- PTeO3F3 (space group P2_1/c, No. 14): DFT-r2SCAN volume 14.9 Å³ per atom
- BaCoO2 (space group P3_121, No. 152): r²SCAN+U+rVV10 fit to orders, mean field mean-field Néel temperature by the fit to orders 290 K
- LuMn5Sb6 (space group R-3): DFT-r2SCAN formation energy -0.33 eV per atom
- Mn2Pt (space group I4/mmm, No. 139): DFT-r2SCAN volume 14.9 Å³ per atom
- Th7Si3 (space group P6_3mc, No. 186): DFT-r2SCAN calculated band gap 0.00 eV
- Na2Ag4SeS2 (space group P3m1): DFT-r2SCAN net magnetic moment 0.00 μB per atom
- 2H-LiNbSe2 (space group P63/mmc): optB86b-vdW formation energy -1.12 eV per atom
- K2AgRhF6 (space group Cc): DFT-r2SCAN formation energy -2.22 eV per atom